Calculated properties

With HSE06 at r²SCAN's lattice, we obtain for N-site O adjacent to N-site S (O(N)–S(N)) in AlN (C1-symmetric defect with net charge 0) a mean separation of the defect's oxygen atom from 2 neighbouring aluminum atoms of 1.772 Å.